DFT results

We ran MS-PBEl on the point defect Bi_Ta in 3R-tantalum diselenide (Bi doping level: 25%) and found that its density of states within about 0.4 eV of the Fermi energy is 0.363 states/eV per atom.
When Ga substituting for Si in Nb5Si3 (space group P63/mcm) (1 in 12) is calculated with PET-OMAD-S (machine-learned potential), the ΔE_sub is 0.93 eV.
When GeLa2Ni4P3 (space group P-4m2) is calculated with HSE06, the density of states within about 0.4 eV of the Fermi energy is 0.379 states/eV per atom.
We ran BEEF-vdW on the (11-20) surface of SrNiGe2 (space group R-3m) (4.0 Å film) (remark: doubtful: it includes the strain energy of another functional's geometry) and found that its E_surf is 0.81 J m⁻².